Simulation summary

formula, space group, case, method, result
Sr₂AuZn₄Sn₃, P4̄m2, "neutral V_Sn (4-fold site), 30-atom cell", HSE, DOS within ~0.4 eV of E_F 0.318 states/eV per atom
SrNiGe3, I4mm, "(100) surface, 8.7 Å film", GGA-PBEsol, surface energy per unit area 0.91 J/m²
Mg₄Ag₃Sn(112̄0) surface, R3̄m, 4.7 Å film, r²SCAN, average distance from each atom to its closest neighbor 2.837 Å; separation of the film's two opposite outermost atomic planes 2.724 Å; separation of the closest pair of atoms 2.764 Å
Ca₂Zn₃In, Cm, "Hg_In, 1 in 4", HSE, ΔE_sub -0.02 eV
AuSn₂Bi(112̄0) surface, R3̄m, 6.4 Å film, r²SCAN, average distance from each atom to its closest neighbor 2.829 Å; separation of the film's two opposite outermost atomic planes 4.603 Å; separation of the closest pair of atoms 2.721 Å
double perovskite Ba₂InTaO₆, -, -, r2SCANh, calculated widest DOS gap near the Fermi level E_F 5.673 eV; calculated ε(lowest unoccupied) − ε(highest occupied) 5.673 eV
YScAl2N4, R3m, "(11-20) surface, 6.2 Å film", PET-OMat-S (machine-learned potential), surface energy per unit area 1.75 J/m²
Ti₂GaN MAX phase, -, "Cr_Ga, 1 in 8", r²SCAN, DOS within ~0.4 eV of E_F 0.423 states/eV per atom; spin polarization near the Fermi level -3.36 %; net spin magnetization integrated over the cell 3.144 μB; maximum spin magnetic moment on a single atom 3.546 μB